Ba2ZnN2 in I4/mmm, -3% biaxial strain in the (100) plane
functional: DFT (LDA)
energy difference ΔE with respect to the unstrained lattice: 15.70 meV/atom
mean biaxial stress (tension positive): -4.015 GPa

GeSi3 in R3m, No. 160, +3% biaxial strain in the (0001) plane, other dimensions held
functional: r²SCAN+rVV10
energy difference ΔE with respect to the unstrained lattice: 25.87 meV/atom
mean biaxial stress (tension positive): 6.291 GPa

Ti2Si3C5 in P3m1, No. 156, -0.5% uniaxial strain along [0001]
functional: DFT (r2SCAN)
remark: doubtful: it includes the strain energy of another functional's geometry
energy difference ΔE with respect to the unstrained lattice: 0.697 meV/atom

B20 CoSi in P213, +0.5% biaxial strain in the (001) plane
functional: GFN1-xTB (tight binding)
energy difference ΔE with respect to the unstrained lattice: 0.607 meV/atom
mean biaxial stress (tension positive): 1.673 GPa

TaNbP2 in Imm2, No. 44, -2% biaxial strain in the (001) plane
functional: PET-MAD-S 1.6 (machine-learned potential)
energy difference ΔE with respect to the unstrained lattice: 13.08 meV/atom
mean biaxial stress (tension positive): -6.890 GPa

Zn2SnGeO6 in R3, No. 146, +2.4% biaxial strain in the (0001) plane
functional: optB88-vdW
energy difference ΔE with respect to the unstrained lattice: 13.87 meV/atom
mean biaxial stress (tension positive): 8.148 GPa

zinc-blende SiGe, +1% biaxial strain in the (001) plane
functional: Tersoff (force field)
energy difference ΔE with respect to the unstrained lattice: 2.000 meV/atom
mean biaxial stress (tension positive): 1.490 GPa

MgZnGe2O6 in R3, No. 146, +4.5% biaxial strain in the (0001) plane, other dimensions held
functional: rigid-ion Morse (force field)
energy difference ΔE with respect to the unstrained lattice: 59.03 meV/atom
mean biaxial stress (tension positive): 19.36 GPa

W2GeSi3 in C2/m, No. 12, +1.5% uniaxial strain along [100]
functional: SevenNet-0 (machine-learned potential)
energy difference ΔE with respect to the unstrained lattice: 1.661 meV/atom
uniaxial stress σ (positive in tension): 2.535 GPa

Cu3PS4 in Pm, No. 6, +0.8% biaxial strain in the (001) plane
functional: PET-OMAD-S (machine-learned potential)
energy difference ΔE with respect to the unstrained lattice: 1.059 meV/atom
mean biaxial stress (tension positive): 1.150 GPa

SiGe7 in P-43m, No. 215, +2% biaxial strain in the (110) plane
functional: Tersoff (force field)
energy difference ΔE with respect to the unstrained lattice: 9.591 meV/atom
mean biaxial stress (tension positive): 3.331 GPa

WGeSi in Cm, No. 8, -1% biaxial strain in the (001) plane
functional: PET-OMat-S (machine-learned potential)
energy difference ΔE with respect to the unstrained lattice: 3.677 meV/atom
mean biaxial stress (tension positive): -4.163 GPa

cubic perovskite CsCdF3 in Pm-3m, -2% biaxial strain in the (001) plane
functional: DFT (r2SCAN)
energy difference ΔE with respect to the unstrained lattice: 7.113 meV/atom
mean biaxial stress (tension positive): -2.922 GPa

In3As2Sb in P3m1, No. 156, +1.5% uniaxial strain along [11-20], other dimensions held
functional: DFT-PBEsol
energy difference ΔE with respect to the unstrained lattice: 1.577 meV/atom
uniaxial stress σ (positive in tension): 1.186 GPa

Pd2TeSeS2, atomically thin sheet, +1% biaxial strain in its plane
functional: DFT (r2SCAN)
remark: doubtful: it includes the strain energy of another functional's geometry
energy difference ΔE with respect to the unstrained lattice: 4.642 meV/atom

PbHfO3 in I4/m, No. 87, +1% biaxial strain in the (001) plane
functional: MACE-MPA-0 (machine-learned potential)
energy difference ΔE with respect to the unstrained lattice: 0.714 meV/atom
mean biaxial stress (tension positive): 0.640 GPa

In2GaSb3 in Cc, No. 9, +1% biaxial strain in the (010) plane
functional: DFT-PBE
energy difference ΔE with respect to the unstrained lattice: 1.541 meV/atom
mean biaxial stress (tension positive): 0.757 GPa

ScAlO3 in R3m, +1% uniaxial strain along [11-20]
functional: PET-MAD-S 1.6 (machine-learned potential)
energy difference ΔE with respect to the unstrained lattice: 0.683 meV/atom
uniaxial stress σ (positive in tension): 2.119 GPa

Ga6AsN5 in P31m, No. 157, +1.6% biaxial strain in the (0001) plane
functional: SevenNet-0 (machine-learned potential)
energy difference ΔE with respect to the unstrained lattice: 3.670 meV/atom
mean biaxial stress (tension positive): 2.642 GPa

Al2AsPO8 in I-4, -1.2% biaxial strain in the (001) plane
functional: PET-MAD-S 1.6 (machine-learned potential)
energy difference ΔE with respect to the unstrained lattice: 0.481 meV/atom
mean biaxial stress (tension positive): -0.374 GPa

Ga2Al2GeO8 in Cm, No. 8, +1.6% biaxial strain in the (001) plane, other dimensions held
functional: SevenNet-l3i5 (machine-learned potential)
energy difference ΔE with respect to the unstrained lattice: 6.655 meV/atom
mean biaxial stress (tension positive): 6.014 GPa

β-GaS in P63/mmc, +1.6% biaxial strain in the (0001) plane, other dimensions held
functional: PET-OMat-S+D3(BJ) (machine-learned potential)
energy difference ΔE with respect to the unstrained lattice: 4.837 meV/atom
mean biaxial stress (tension positive): 2.184 GPa

CuPt-ordered GaAlAs2, +1.5% uniaxial strain along [0001]
functional: PET-OMat-S+D3(BJ) (machine-learned potential)
energy difference ΔE with respect to the unstrained lattice: 1.944 meV/atom
uniaxial stress σ (positive in tension): 1.848 GPa

Cs2Pb2Br5I in Cmmm, No. 65, +1.6% biaxial strain in the (010) plane, other dimensions held
functional: PET-OMat-S (machine-learned potential)
energy difference ΔE with respect to the unstrained lattice: 3.114 meV/atom
mean biaxial stress (tension positive): 0.662 GPa

HfGeO4 in Pmn2_1, No. 31, +1.6% biaxial strain in the (001) plane
functional: DFT-PBE
remark: doubtful: it includes the strain energy of another functional's geometry
energy difference ΔE with respect to the unstrained lattice: -2.318 meV/atom

FeSb in Cmcm, No. 63, -0.5% biaxial strain in the (001) plane
functional: PET-OMat-S (machine-learned potential)
energy difference ΔE with respect to the unstrained lattice: 0.441 meV/atom
mean biaxial stress (tension positive): -0.827 GPa

HfZr2TiO8 in C222, No. 21, +2.4% biaxial strain in the (001) plane
functional: PW91
energy difference ΔE with respect to the unstrained lattice: 8.621 meV/atom
mean biaxial stress (tension positive): 4.140 GPa

SrSnS3 in Pnma, +4.5% uniaxial strain along [100]
functional: MACE-MPA-0 (machine-learned potential)
energy difference ΔE with respect to the unstrained lattice: 3.903 meV/atom
uniaxial stress σ (positive in tension): 1.359 GPa

MgSO in R3m, No. 160, +0.8% biaxial strain in the (0001) plane
functional: vdW-DF
energy difference ΔE with respect to the unstrained lattice: 0.692 meV/atom
mean biaxial stress (tension positive): 0.950 GPa

CoNiIn2 in P4/mmm, No. 123, +2% biaxial strain in the (100) plane, other dimensions held
functional: PET-OMat-S (machine-learned potential)
energy difference ΔE with respect to the unstrained lattice: 8.763 meV/atom
mean biaxial stress (tension positive): 4.304 GPa

Ge5Si3 in Cm, No. 8, +1% biaxial strain in the (001) plane
functional: optB88-vdW
energy difference ΔE with respect to the unstrained lattice: 2.046 meV/atom
mean biaxial stress (tension positive): 1.425 GPa

GaAlPSb in P3m1, No. 156, +3% biaxial strain in the (0001) plane, other dimensions held
functional: DFT-PBEsol
energy difference ΔE with respect to the unstrained lattice: 17.98 meV/atom
mean biaxial stress (tension positive): 3.920 GPa